DFT results

Crystal; Space group; System; Theory; Lowest zone-centre optic mode frequency (negative when imaginary) [cm^-1]
C5P4; R3c, rhombohedral; under 1.5 GPa pressure; rVV10; 41.66
AuCa2As; R3m, rhombohedral; -; MACE-MPA-0 (machine-learned potential); 53.99